{"formula": "Hf2Ge", "sg": "I4/mcm", "case": "(101) slab, thickness t = 6.2 Å", "xc": "MACE-MPA-0 (machine-learned potential)", "surface energy [J/m²]": 1.79}